Computed values

RhBi4 [P4/nbm] | rev-vdW-DF2 | density of states within about 0.2 eV of the Fermi level: 0.562 states/eV per atom
Ga2InSn [#129] | r2SCAN (remark: doubtful) | density of states within about 0.2 eV of the Fermi level: 0.514 states/eV per atom
CoMoNi2, (001)-oriented film, film thickness ca. 8 Å, {0001} surface in the underlying hexagonal setting | PBEsol | density of states within about 0.2 eV of the Fermi level: 0.856 states/eV per atom
MoPdPt, (110)-oriented film, roughly 11 angstroms thick, using the ordered phase's crystallographic axes, outermost palladium atoms replaced by silver | r2SCAN | density of states within about 0.2 eV of the Fermi level: 0.628 states/eV per atom
SrPdSi3 [I4mm], (100) surface, 10.7 Å film | LDA (remark: doubtful) | density of states within about 0.2 eV of the Fermi level: 0.370 states/eV per atom
AuSn, (110) film, about 15 Å thick, with Ni for the outermost Au | PBEsol | density of states within about 0.2 eV of the Fermi level: 0.530 states/eV per atom
NbPdZn2 [#123] | PBEsol | density of states within about 0.2 eV of the Fermi level: 0.428 states/eV per atom | mean Fermi velocity: 5.227 10⁵ m/s | shear modulus (Hill average): 39.75 GPa | Young's modulus (Hill average): 110.1 GPa | elastic constant C11: 229.9 GPa | elastic constant C12: 111.7 GPa
Ag3Ca4Rh (10-10) [#166], 4.4-Å-thick slab | PBEsol (remark: doubtful) | density of states within about 0.2 eV of the Fermi level: 0.560 states/eV per atom
GdPtP [P-6m2], (11-20) surface, 8.2 Å film | HSE06 | density of states within about 0.2 eV of the Fermi level: 0.192 states/eV per atom | spin polarisation near the Fermi level: 21.09 % | largest spin moment on one atom: 7.097 μB
Al8Ir2Rh (001) [#71], 17.1-Å-thick slab | HSE06 | density of states within about 0.2 eV of the Fermi level: 0.240 states/eV per atom
HfNi2Ti (010) [#11], 5.9-Å-thick slab | HSE06 | density of states within about 0.2 eV of the Fermi level: 0.651 states/eV per atom
Ag9Cu [P4/mmm], (101) surface, 11.3 Å film | LDA | density of states within about 0.2 eV of the Fermi level: 0.282 states/eV per atom
HfMgSc (100) [#129], 11.1-Å-thick slab | HSE06 | density of states within about 0.2 eV of the Fermi level: 0.715 states/eV per atom
Ga8GePt6 (0001) [#148], 10.5-Å-thick slab | PBEsol (remark: doubtful) | density of states within about 0.2 eV of the Fermi level: 0.326 states/eV per atom
Pd2NiTe2 [Ibam], (010) surface, 11.3 Å film | r2SCAN | density of states within about 0.2 eV of the Fermi level: 0.502 states/eV per atom
Hf2TiNi [P4/mmm], (110) surface, 6.6 Å film | LDA | density of states within about 0.2 eV of the Fermi level: 1.394 states/eV per atom
Ag2AuPt [#166] | optB88-vdW | density of states within about 0.2 eV of the Fermi level: 0.342 states/eV per atom | mean Fermi velocity: 9.716 10⁵ m/s
TiTa2NbC4 [P4/mmm], (110) surface, 8.8 Å film | PBEsol | density of states within about 0.2 eV of the Fermi level: 0.271 states/eV per atom
CaInNSr (110) [#63], 10.6-Å-thick slab | PBEsol | density of states within about 0.2 eV of the Fermi level: 0.355 states/eV per atom
Ge3Te4 (110) [#12], 11.4-Å-thick slab | LDA | density of states within about 0.2 eV of the Fermi level: 0.382 states/eV per atom
LuFe4Ge2 [P42/mnm], (100) surface, 3.5 Å film | PBEsol | density of states within about 0.2 eV of the Fermi level: 0.794 states/eV per atom | spin polarisation near the Fermi level: -10.18 % | largest spin moment on one atom: 2.424 μB
CFeLaN [#129] | MS1 | density of states within about 0.2 eV of the Fermi level: 0.359 states/eV per atom
Hf2Ti3CN4 [I4mm], (110) surface, 6.5 Å film | HSE06 | density of states within about 0.2 eV of the Fermi level: 0.271 states/eV per atom
SSiU [#129] | HSE06 | density of states within about 0.2 eV of the Fermi level: 0.265 states/eV per atom | spin polarisation near the Fermi level: 21.00 % | largest spin moment on one atom: 2.033 μB